Computed values

RPBE run on a single Rh adatom at an A step (with a square microfacet), with Cu in every second site of its edge, of Rh(111) (remark: the same calculation in r2SCAN+rVV10 missed its lab check on metal adatoms; the added element's arrangement is assumed) finished: energy change on adsorbing a free atom at the step's foot (negative if bound) = -4.582 eV
RPBE run on Cu/Cu(111), single adatom at a B-type step with alternating Cu and Mg edge atoms (remark: the same calculation in r2SCAN+rVV10 missed its lab check on metal adatoms; the adatom is metastable, as it's lower once it enters or rearranges the surface; the added element's arrangement is assumed) finished: energy change on adsorbing a free atom at the step's foot (negative if bound) = -2.812 eV